DFT results

Formula, Space group, Theory, Remark, Bulk modulus [GPa]
orthorhombic HfZn2Ga2, "Cmcm, #63", DFT (PBEsol), -, 111
FePtCu2, P4mm, DFT (PBEsol), -, 193
triclinic Zr4ZnCdO, "P-1, #2", SevenNet-0 (machine-learned potential), doubtful: it relaxed to a cell whose proportions differ from the given one's by over 8%, 73
BaSr5S2Te2Se2, Pm, SevenNet-0 (machine-learned potential), -, 38